According to HSE06 hybrid DFT, O vacancy close to the Ge(001)/HfO2 interface (0.4 Å into the amorphous HfO2 from interface 1, the upper (001) face of Ge against HfO2, at a site bonded to 2 Ge + 1 Hf) (remark: one site in one model) has a net spin moment (charge state -1) of 1 μB, a shortest distance across the vacancy, Ge-Ge (charge state -1) of 3.28 Å and a largest Hirshfeld spin of one atom, on Ge (charge state -1) of 0.26 μB.

According to ωB97X-D3(BJ), the gas-phase ligand exchange Cu(iPr-amd) + AlI3 → CuI + Al(iPr-amd)I2 (iPr-amd: N,N'-diisopropylacetamidinate) has a Cu-N distance (reacting bond in the first reactant) of 2.02 Å, a Cu-N Mayer bond order (reacting bond in the first reactant) of 0.97, a Hirshfeld charge on the Cu in the first reactant of 0.36 e, a Al-I distance (reacting bond in the second reactant) of 2.43 Å, a Al-I Mayer bond order (reacting bond in the second reactant) of 1.29 and a Hirshfeld charge on the Al in the second reactant of 0.35 e.

At the TASK level, interstitial hydrogen near the interface between nitrided SiO2 and 4H-SiC(11-20) (0.2 Å into the 4H-SiC from interface 1, bonded to 1 N at charge +1, bonded to 1 Si at charge -1) (remark: one site in one model; shallow levels aren't counted) shows a stable charge with the Fermi level at the VBM of 4H-SiC of 1 e and a stable charge with the Fermi level at the CBM of 4H-SiC of -1 e.

According to r2SCAN meta-GGA, an added Ta atom in cubic titanium carbide [Fm-3m] (having taken the site of one Ti, which it pushed off) has a Bader charge of Ta of 2.07 e, a magnetic moment of Ta of 0 μB, a relaxation volume of 24.9 Å³ and a shortest Ta-C distance of 2.17 Å.

According to r2SCAN ΔSCF on HSE06 geometries, an O atom (bonded to 4 Hf at 2.05 to 2.30 Å; 2.5 Å from the defect's centre; 3.4 Å into the amorphous HfO2 from the interface) at an O vacancy (charge +2; 2.7 Å into the amorphous HfO2 from the interface) in a stack of HfO2/Si(001) (remark: atoms' shifts narrowly missed their lab check; one small model of the interface; includes a wider rearrangement of the stack; atoms move off their sites) has a core-level O 1s binding-energy shift (relative to the same atom without the defect) of 0.72 eV.

At the r2SCAN meta-GGA level, the point defect Ru(i) in monoclinic Al7BN8 [Cm] (an ordered alloy) shows a Bader charge of the Ru atom (defect charge +4) of 1.18 e, a Bader charge of the Ru atom (defect charge +3) of 0.83 e, a Bader charge of the Ru atom (defect charge +2) of 0.49 e, a Bader charge of the Ru atom (defect charge 0) of -0.20 e, a Bader charge of the Ru atom (defect charge -1) of -0.53 e and a Bader charge of the Ru atom (defect charge -2) of -0.96 e.

According to HSE06 on r2SCAN+rVV10 geometries, La-doped antipolar orthorhombic Pbca HfO2 with 6.25% La on the cation sites and 1.56% charge-compensating O vacancies on the O sites (clamped to the polar phase's (111) plane at +2% biaxial strain, in its own lowest orientation, one quasi-random Hf30La2O63 cell) (remark: not checked against measurements) has an energy relative to the polar Pca21 film of -10.3 meV per formula unit.

According to r2SCAN+rVV10, a lone W adatom on the Pt-alloyed Al(111) surface, with Pt in 25% of top-layer sites (remark: the added element's arrangement is assumed) has a distance to the nearest Al atom (at the easiest hop's saddle) of 2.47 Å, a height above the clean surface's outermost atom (at the easiest hop's saddle) of 1.89 Å and a magnitude of its Hirshfeld spin moment (at the easiest hop's saddle) of 2.47 μB.

According to r2SCAN+rVV10, initially bare TiN(100), after adsorbing 16.8 S per nm² (0.71 nm² cell) (remark: a rebuilt layer, which a real surface needn't reach; the slab may be too thin) has a number of broken back bonds in the cell of 24.

According to HSE06 ΔSCF, an O atom (bonded to 3 Al at 1.74 to 1.91 Å and 1 Zn at 2.05 Å; 2.4 Å from the defect's centre; 2.1 Å into the amorphous Al2O3 from the interface) at an O vacancy (charge 0; 0.1 Å into the amorphous Al2O3 from the interface) in a stack of a-Al2O3/a-InGaZn4O7 stack (remark: atoms' shifts narrowly missed their lab check; one small model of the interface; includes a wider rearrangement of the stack) has a core-level O 1s binding-energy shift (relative to the same atom without the defect) of -0.52 eV.

According to r2SCAN with semicore states, an In atom (bonded to 6 O at 2.14 to 2.26 Å) in amorphous ternary oxide containing indium and zinc in a mole ratio of 2 to 1 (defect-free, quenched sample 4) (remark: such values missed their lab check, which had only other elements; a learned potential made the glass) has a quadrupole coupling C_Q of ¹¹⁵In of 128 MHz.

At the optB88-vdW//rev-vdW-DF2 level, the reaction (CH3)2NNH2* → N(CH3)2* + NH2* on Mo(110) precovered with 1.1 PhMe per nm² (1.75 nm² cell) (remark: the same calculation in rev-vdW-DF2 missed its lab check on clean surfaces' barriers) shows an activation barrier from the adsorbed reactant of 0.26 eV.